Calculated properties

Q: What does harmonic transition-state theory on rev-vdW-DF2 give for the conversion of adsorbed Mo(C$_{2}$H$_{5}$)I$_{3}$ and adsorbed hydrogen into adsorbed MoI$_{3}$ and adsorbed C$_{2}$H$_{6}$ on Mo(110) (remark: this method missed its lab check on barriers; a bond is so stretched that an adsorbate may be little more than its pieces; further bonds break past the saddle)?
A: The log10(k$_{rev}$/s⁻¹) at 300 °C, per site at unit coverages is 6.6.

Q: What does transition-state theory on HSE06-D3(BJ)//r2SCAN+rVV10 give for the reaction O-H* + Hf(MeCp)2Me(OMe) → O-Hf(MeCp)2(OMe)* + CH4 (Hf(MeCp)2Me(OMe) = methoxo(methyl)bis(methylcyclopentadienyl)hafnium) at a full inhibitor layer of bis(dimethylamino)dimethylsilane (bound by SiMe2(NMe2)2 + H* → SiC4H12N* + C2H7N; 1.7 per nm²) on amorphous HfO$_{2}$ surface with an OH density of 6.7 nm⁻² (in-plane cell area 1.19 nm², pressure of the gas 10 Pa) (remark: not checked against measurements; a surface atom is drawn up, over an unknown barrier; an unconfirmed saddle; one patch of a glass that a learned potential made; with estimated vibrations)?
A: The log10 of the forward rate constant from the adsorbed state (s⁻¹) at 250 °C is -11.0.

Task: estimate the transition-state theory on r2SCAN+rVV10 result for tetrakis(dimethylamido)hafnium adsorbed on a full inhibitor layer of trimethoxy(propyl)silane (bound by Si(nPr)(OMe)3 + H* → SiC5H13O2* + CH4O; 1.8 per nm²) on TiN(111) + 1 ML O (next-layer N sites) + 1/3 ML H (on O) (in-plane cell area 1.62 nm², pressure of the gas 10 Pa) (remark: not checked against measurements; with estimated vibrations).
Answer: base-10 logarithm of the equilibrium fractional coverage of the intact adsorbate at 250 °C, without reactions -6.6

Q: What does scalar-relativistic r2SCAN give for the calcium–chromium neutral-atom pair in isolation (lowest-energy state found, classical scattering from the repulsive branch, Ca incident on Cr at rest, as a function of laboratory energy) (remark: not checked against measurements)?
A: The stopping cross section due to elastic nuclear collisions at 177 eV is 273 eV Å², the stopping cross section due to elastic nuclear collisions at 531 eV is 480 eV Å², the stopping cross section due to elastic nuclear collisions at 1771 eV is 842 eV Å² and the stopping cross section due to elastic nuclear collisions at 5312 eV is 1190 eV Å².

Q: What does r2SCAN+rVV10 give for layered hexagonal (held flat) AlN with Ca on 8.33% of the cation sites and Hf on 8.33% of the cation sites (stress-free, one quasi-random Al40Ca4Hf4N48 cell)?
A: The mean Bader net atomic charge on aluminum is 2.51 e, the mean Bader net atomic charge on calcium is 1.39 e, the mean Bader net atomic charge on hafnium is 2.36 e and the mean Bader net atomic charge on nitrogen is -2.41 e.

Q: What does ωB97X-D3(BJ) give for gaseous RhF2 (name: rhodium difluoride)?
A: The rhodium–fluorine distance (centre to ligand) is 1.848 Å and the θ(F–Rh–F) is 180 °.

Task: estimate the r2SCAN-D4/SMD//B3LYP-D4 with no outer waters result for the aqueous conversion of [Cu(H3SiO4)2(H2O)4] (octahedral, doublet, ligand bound by 2 O, protonated at O ×6) to [Cu(H3SiO4)2(H2O)3] (square pyramidal, doublet, ligand bound by 2 O, protonated at O ×6) (balanced by liquid water; ligand, in any protonation state: silicate) (remark: not checked against measurements).
Answer: standard Gibbs energy difference (products − reactants) at 25 °C -14.1 kJ mol⁻¹

Q: What does harmonic transition-state theory on rev-vdW-DF2 give for the surface reaction cyclo[CH(SiH$_{2}$)CHCHCHCH]* → (C5H5)* + SiH$_{2}$* over the Si-terminated (10-12) plane of NbSi$_{2}$ (remark: this method missed its lab check on barriers)?
A: The log10(k$_{f}$/s⁻¹) at 200 °C is 4.7, the log10(k$_{f}$/s⁻¹) at 300 °C is 6.3, the log10(k$_{f}$/s⁻¹) at 400 °C is 7.5 and the log10(k$_{rev}$/s⁻¹) at 300 °C, per site at unit coverages is 6.9.

Task: estimate the r2SCAN+rVV10 result for tetragonal (P42/nmc) HfO2 with Si on 12.5% of the cation sites, with the dopants filling adjacent cation planes in turn, normal to the polar phase's b axis (stress-free, Hf28Si4O64 cell).
Answer: cell volume per cation 32.01 Å3

Task: estimate the ωB97M-V//ωB97X-D3(BJ) result for the gas-phase ion-pair formation e⁻ + SiMe(OEt) → SiMe⁺ + OEt⁻ + e⁻ (remark: not checked against measurements).
Answer: 0 K thermochemical threshold energy 9.96 eV

Task: estimate the rev-vdW-DF2 result for NiCp2 adsorbed on Ir(111), with a quarter layer of O in fcc hollows (2×2) (coverage 0.98 per nm², intact) (remark: partly dissociated, with a bond stretched by over 18%).
Answer: shortest bond from adsorbate Ni to surface O 1.88 Å

Q: What does DFT (r2SCAN) give for a Ga atom (bonded to 4 O; 3.64 Å from the defect) at interstitial H (charge -1; as H on metal; nearest metals Zn at 1.7 Å, Zn at 1.8 Å, Ga at 2.5 Å, Zn at 3.1 Å and Ga at 3.3 Å) in amorphous oxide of Ga and Zn in the atomic ratio 1:1 (remark: not checked against measurements; a learned potential made the glass; usually not the lowest form at this charge; without the cell's charged background, about 0.2 eV higher per unit of positive charge; with the core hole its sign may differ)?
A: The Ga 1s binding energy shift in the initial-state approximation, relative to the Ga mean in the pristine film is -0.35 eV and the initial-state Ga 1s core-level binding energy shift relative to the same atom in the defect-free structure is -0.03 eV.

Task: estimate the LC-ωPBE-D3(BJ)/SMD//B3LYP-D4 with no outer waters result for the reaction [Co(NH$_{3}$)(H$_{2}$O)$_{5}$]²⁺ + NH$_{3}$ ⇌ [Co(NH$_{3}$)$_{2}$(H$_{2}$O)$_{4}$]²⁺ + H$_{2}$O in aqueous solution (remark: the same calculation in ωB97M-V/SMD missed its lab check; the method's mean absolute error on like measurements is 8.8 log units).
Answer: log₁₀ K$_{bind}$ (25 °C) 4.8

Task: estimate the RPBE//rev-vdW-DF2 result for Cu(hfac)(cod) adsorbed on Cu(111) (cod: 1,5-cyclooctadiene, hfac: hexafluoroacetylacetonate) (remark: the same calculation in rev-vdW-DF2 missed its lab check; some starts fell apart, so it may be short-lived).
Answer: E$_{ads}$ (negative if bound) 0.80 eV and formation energy referenced to solid Cu and gas-phase CH$_{4}$, H$_{2}$O, HF and H$_{2}$ 21.69 eV

Task: estimate the r2SCAN+rVV10//rev-vdW-DF2 result for the reaction Ni(EtCp)2* + O* → Ni(cyclo[C(CHCH3)CHCHCHCH])(EtCp)* + OH* on Ni(111) (remark: this method puts whole depositions too far uphill; its magnetic state may differ from rev-vdW-DF2's).
Answer: reaction energy with each species adsorbed separately -1.81 eV

Task: estimate the LAK on r2SCAN geometries result for an O atom (bonded to 3 Ga; 3.87 Å from the defect) at interstitial H (charge +1; as a hydroxyl; nearest metals In at 2.4 Å, Ga at 2.5 Å, In at 2.6 Å, Ga at 3.0 Å and Ga at 3.4 Å) in amorphous oxide of In and Ga in the atomic ratio 1:5 (remark: such values missed their lab check; a learned potential made the glass).
Answer: NQCC C_Q for ¹⁷O 5.76 MHz

Task: estimate the ωB97M-V/C-PCM//B3LYP-D4 with no outer waters result for the aqueous equilibrium [Ce(H2O)8]³⁺ + C10H12N2O8⁴⁻ ⇌ [Ce(C10H12N2O8)(H2O)2]⁻ + 6 H2O (ligand, in any protonation state: ethylenediaminetetraacetate) (remark: the same calculation in ωB97M-V/SMD missed its lab check).
Answer: log₁₀ K$_{bind}$ (25 °C) 65.1

Task: estimate the DFT (r2SCAN) result for polar o-HfO$_{2}$ with 6.25% of the cations replaced by Mg and 3.12% of the O sites left vacant as compensation (stress-free, Hf$_{30}$Mg$_{2}$O$_{62}$ SQS supercell, one configuration).
Answer: direction-averaged clamped-strain static permittivity 21.1, clamped static relative permittivity along a (long axis) 18.6, low-frequency dielectric constant along [010], clamped cell 22.1 and static relative permittivity ε$_{r}$ along the polar c-axis at constant strain 22.6

Q: What does harmonic free energies on optB88-vdW//rev-vdW-DF2 give for N-covered HfN(100) surface with Hf/N termination (atomic N adlayer) (supercell area of 1.03 nm²) (remark: not checked against measurements; rough, and ignores reactions)?
A: The coverage in equilibrium with 10 Pa of N$_{2}$ at 200 °C is 0.0 per nm², the coverage in equilibrium with 10 Pa of N$_{2}$ at 300 °C is 0.0 per nm² and the coverage in equilibrium with 10 Pa of N$_{2}$ at 400 °C is 0.0 per nm².

Q: What does a mean-field microkinetic model on rev-vdW-DF2 (worse than guessing on published processes) give for thermal ALD of TiSi on Si-terminated TiSi(210) (axes b < c < a) from TiCl4, then Si2Cl6, then H2 (doses: 10 Pa for 2 s then 100 Pa for 10 s then 100 Pa for 10 s, with 5 s purges) (remark: this model missed its lab check; etching; that may be false, as this functional puts deposition too far uphill; the amount may depend on the film's assumed reach)?
A: The net Si deposition per ALD cycle at 400 °C is -1.4 atoms/nm² and the net Ti deposition per ALD cycle at 400 °C is -1.4 atoms/nm².

Q: What does r2SCAN + T-matrix and Boltzmann transport give for a F interstitial (F$_{i}$) in OZn (q = -1, defect density 1×10²⁰ cm⁻³, without phonon-carrier scattering, orientational average) (remark: this method missed its lab check on dopants that give free carriers; the defect's scattering is probably a little low)?
A: The lattice thermal conductivity at 300 K with a boundary scattering length of 20 nm is 9.43 W/m·K, the lattice thermal conductivity at 300 K with a boundary scattering length of 100 nm is 17.4 W/m·K and the lattice thermal conductivity at 300 K with a boundary scattering length of 1000 nm is 27.5 W/m·K.

Task: estimate the HSE06 on r2SCAN geometries result for an O atom (bonded to 3 In at 2.07 to 2.18 Å) in non-crystalline In–Ga–Zn oxide with [In]:[Ga]:[Zn] = 2:1:1 (pristine structure from quench run 1) (remark: such values missed their lab check; a learned potential made the glass).
Answer: NQCC C_Q for ¹⁷O 4.81 MHz

Q: What does hybrid DFT (HSE06) give for an O vacancy near the interface of SiO2 on Si(110) (0.2 Å into the amorphous SiO2 from interface 1, at a site bonded to 2 Si) (remark: one site in one model; one charge is only metastable; this method missed its lab check)?
A: The defect level (+1/0) above E$_{V}$ of silicon is -1.62 eV, the (+1/0) charge transition level below the CBM of Si is 2.75 eV, the trap energy E$_{T}$ − E$_{V}$ for the +1/0 transition, with respect to the a-SiO$_{2}$ valence band is 1.91 eV and the (+1/0) charge transition level below the CBM of amorphous SiO$_{2}$ is 5.56 eV.

Q: What does optB88-vdW//rev-vdW-DF2 give for the orthorhombic Si$_{2}$Zr(110) surface [Cmcm] (outer planes as cut: Si/Zr/Zr/Si at depths of 0.0/0.5/1.3/1.8 Å, axes: 3.7 × 14.8 × 3.7 Å) (remark: not checked against measurements)?
A: The work function Φ is 4.4 eV.
In experiments on Si2Zr (Cmcm), the work function is 3.9 eV (approximate mid-value of reported values).

Q: What does dielectric-dependent range-separated hybrid r2SCAN give for In_Mo in free-standing monolayer 2H-MoSe$_{2}$?
A: The ground-state charge for electron chemical potential at midgap is 0.00 e, the most positive thermodynamically stable charge is 1 e and the lowest thermodynamically stable charge state is -2 e.

Q: What does CCSD(T)//ωB97X-D3(BJ) give for the gas-phase dissociative ionization e⁻ + BMe3(OH2) → BMe2(OH2) + CH3⁺ + 2 e⁻ (remark: not checked against measurements)?
A: The 0 K thermochemical threshold energy is 14.08 eV.

Task: estimate the r2SCAN+rVV10 result for a t-Hf$_{0.5}$Zr$_{0.5}$O$_{2}$ (101) slab in vacuum (P42/nmc, 5 cation layers) (indexed with a = 3.6 Å, b = 3.6 Å, c = 5.2 Å, alternating Hf/Zr layers, no adsorbates) (remark: the same calculation in HSE06 missed its lab check; the k-mesh can miss a band edge).
Answer: ionization energy from the bulk VBM averaged over both surfaces 7.64 eV

Q: What does PBEsol + Boltzmann transport give for alpha-Ta (remark: the mean free path is too short for Boltzmann transport to be reliable)?
A: The electron mean free path λ at 295 K, from the ρλ product and the phonon-limited resistivity is 3.40 nm and the current-weighted average mean free path of electrons at 295 K is 3.79 nm.

Q: What does DFT (r2SCAN) give for a Si interstitial (Si$_{i}$) in bixbyite In$_{2}$O$_{3}$ [Ia-3] (ground-state configuration along the migration path) (remark: not checked against measurements)?
A: The trace of the relaxation volume tensor for q = +4, E$_{F}$ at the VBM is 26.7 Å3 and the charge-state +4 relaxation volume, Fermi level pinned to the conduction band edge is 48.3 Å3.

Task: estimate the rev-vdW-DF2//r2SCAN+rVV10 result for the reaction N-H* + SiMe3(NMe2) → N-SiMe3* + HNMe2 (SiMe3(NMe2) = (dimethylamino)trimethylsilane) on AlN(0001) with 3/4 ML NH$_{2}$ and 1/4 ML NH$_{3}$ on the top-layer Al atoms (surface cell area 1.00 nm²) (remark: not checked against measurements; the polar slab has an unscreened field).
Answer: energy of the adsorbed products relative to the separated reactants 0.28 eV, reaction energy from the separated reactants to the separated products 0.71 eV and gaseous product desorption energy 0.42 eV

Task: estimate the LAK on r2SCAN geometries result for a Ga atom (neighbours O at 1.85, 1.87 and 1.88 Å; nearest metal In at 3.25 Å; 1.88 Å from the defect) with the most spin in its sphere at an O vacancy (charge +1; the missing O was bonded to 2 In and 1 Ga; nearest metals Ga at 1.9 Å, In at 2.2 Å, In at 2.6 Å, In at 3.5 Å and In at 3.7 Å) in non-crystalline In–Ga–Zn oxide with [In]:[Ga]:[Zn] = 3:1:1 (remark: not checked against measurements; a learned potential made the glass; it may ionize in a larger cell; the isotropic part lacks core polarization; this form is never the stable one in HSE06).
Answer: isotropic hyperfine parameter for ⁶⁹Ga 2482 MHz, principal value of A(⁶⁹Ga) with the smallest magnitude 2425 MHz, ⁶⁹Ga hyperfine principal value (intermediate in magnitude) 2427 MHz and ⁶⁹Ga hyperfine principal value (largest in magnitude) 2595 MHz

Q: What does DFT (r2SCAN) give for P42/nmc tetragonal ZrO$_{2}$, Gd on 6.25% of cation sites, compensating O vacancies on 1.56% of O sites (polar-phase (001) in-plane lattice, ε$_{∥}$ = 0%, this phase in its lowest-energy epitaxial orientation, single quasirandom Zr$_{30}$Gd$_{2}$O$_{63}$ supercell) (remark: the same calculation in r2SCAN+rVV10 missed its lab check)?
A: The direction-averaged clamped-strain static permittivity is 54.9, the static ε$_{zz}$ at fixed strain, z along the film normal and the fourfold axis normal to z is 74.1, the ε$_{min}$^S (static, smallest principal value) is 20.3, the middle principal static relative permittivity at fixed strain is 62.1 and the highest principal component of the static clamped-strain permittivity is 82.4.